{"formula": "hydroxylated α-Al2O3(0001), with 15.3 bridging OH per nm²", "case": "band of the bend of OH bonded to two Al (2 modes per cell) at the reacting site after the step O-H* + O-SiMe2(NMe2)* → (O)2SiMe2* + HNMe2 (earlier: SiMe2(NMe2)2 binds at O-H and loses NMe2 as HNMe2), 1.4 nm² cell", "xc": "rev-vdW-DF2", "remark": "not checked against measurements; the product may have lower forms; less sure, as it couples to atoms that were held", "infrared intensity per cell for polarization perpendicular to the surface [km/mol]": 2.0}
{"formula": "Cu(P(CH3)3)(acac) adsorbed on Al-terminated θ-CuAl2(001) precovered with 8.2 O per nm²", "case": "1.83 nm² cell, acac: acetylacetonate", "xc": "optB88-vdW//rev-vdW-DF2", "remark": "the same calculation in rev-vdW-DF2 missed its lab check on clean surfaces; the surface itself rearranges; the layer rearranges into a lower form than its reference; it may split as it lands; a bond is so stretched that an adsorbate may be little more than its pieces; the search may have missed a lower arrangement of the layer; it binds differently on the clean surface", "ΔΔE_ads vs. clean surface (positive = weaker binding) [eV]": 0.14}
{"formula": "(111) face of TiN with NH filling all positions of the missing next nitrogen layer", "case": "C atom (bonded to 3 H and C; one of 3 alike) of intact adsorbed AlEt3, coverage 1.08 per nm²", "xc": "RPBE ΔSCF on r2SCAN+rVV10 geometries", "remark": "not checked against measurements; an idealized termination; the hole is probably overscreened in this small cell", "core-level C 1s binding-energy shift (relative to C bonded to 3 H and C in gaseous AlEt3, after adding the adsorbate-free surface's work function) [eV]": -2.87}
{"formula": "bare Ru(0001)", "case": "band of the bend of CH bonded to two C and Co (mixed with the C-C stretch of CH bonded to two C and Co; the highest in wavenumber of 6 such; 2 modes per cell) at the reacting site after the step CoCp(CO)2 → Co(C5H5)(CO)* + CO*, 1.0 nm² cell", "xc": "PBEsol", "remark": "such values missed their lab check in r2SCAN+rVV10; the product may have lower forms", "harmonic vibrational frequency (intensity-weighted average) [1/cm]": 1397}
{"formula": "polar orthorhombic (Pca21) ZrO2 with S on 1.56% of the anion sites", "case": "stress-free, Zr32O63S cell", "xc": "HSE06", "remark": "not checked against measurements", "Hill bulk modulus, B_H [GPa]": 201, "Hill-averaged shear modulus [GPa]": 105}
{"formula": "HfSiO4", "sg": "I41/amd", "case": "point defect Ar_{i}, with the pure elements as reservoirs", "xc": "HSE06", "remark": "a lower state may be missing; the guest may have taken a host atom's site; not checked against measurements", "formation energy (charge +2, Fermi level at VBM) [eV]": 4.68}
{"formula": "ZrSiO4", "sg": "I41/amd", "case": "point defect v_{O}, net spin 0 μB at charge 0 and 1 μB at charge -1", "xc": "HISS", "total mass-weighted distortion ΔQ (0/-1) [amu^½ Å]": 1.61, "maximum atomic displacement between charge states 0 and -1 [angstrom]": 0.11}
{"formula": "bare monoclinic-phase HfO2 (-111) substrate", "case": "surface Hf atom (bonded to 6 O, and to Cl of the adsorbate; 1.1 Å below the adsorbate-free surface's top heavy atom; one of 2 alike) beside intact adsorbed AlCl3, coverage 0.76 per nm²", "xc": "r2SCAN+rVV10", "shortest Hf–O bond length [angstrom]": 2.07, "maximum Hf–O bond length [angstrom]": 2.26, "Hf(surface)-Cl(adsorbate) bond distance [angstrom]": 2.77}